First-principles data

gas-phase dissociation Rh(NMe2)2 → Rh(NMe2) + NMe2 | CCSD(T)//ωB97X-D3(BJ) (remark: not checked against measurements) | bond dissociation energy at 0 K: 2.98 eV